Computed values

[r2SCAN] cerium hexaboride (Pm-3m): largest atomic spin magnetic moment = 0.835 Bohr magnetons [expt.: ordered moment = 0.7 μB (CaB6 type, for Ce, 1.3 K)]
[PBE+D3(BJ)] Pt3SSe2Te3 (P3m1): computed band-gap energy = 0.00 eV